First-principles data

Cu3AlTe4 (P-43m) by r2SCAN → unit-cell parameter a 5.829 Å